Simulation summary

formula	system	theory	remark	reactive adsorption energy from the gas (negative if exothermic) [eV]
1,1,1,5,5,5-hexafluoro-4-hydroxypent-3-en-2-one on clean GaN(10-10)	coverage 1.01 per nm², reacted: split into C5HO2F6 (on Ga and N) and H (on N), 1 O-H bond opened	ωB97M-V//r2SCAN+rVV10	not checked against measurements; other products may be lower	-4.50
amorphous Si3N4 with 4.3 F and 4.3 NH per nm², with adsorbed CO	coverage 0.86 per nm², reacted: its C on 1 N and 1 Si, inserted into a surface bond, and in the surface 1 Si-N bond opened	r2SCAN+rVV10	not checked against measurements; one small patch, and a learned potential made the glass; the surface is metastable, as it has a lower form; other products may be lower	-0.55
α-cristobalite SiO2(101) with 4.9 OCH3 per nm² and adsorbed CF2	coverage 0.61 per nm², reacted: C2H3F2 (with CH3 from the surface, on O)	rev-vdW-DF2//r2SCAN+rVV10	not checked against measurements; other products may be lower	-3.49
acetic acid adsorbed on bare Si(111), with adatoms and rest atoms (2×2)	coverage 0.65 per nm², reacted: 1 of its O on 1 Si, 1 of its C on 1 Si, inserted into a surface bond, and in the surface 1 Si-Si bond opened	r2SCAN+rVV10	this method missed its lab check; other products may be lower	-1.46
MoF6-adsorbed hydroxylated m-HfO2 (001) surface, 7.6 bridging OH groups/nm²	coverage 0.95 per nm², reacted: split into MoOF5 (with O from the surface, on Hf) and F (on Hf), 1 Mo-F bond opened	r2SCAN+rVV10	not checked against measurements; other products may be lower	-2.99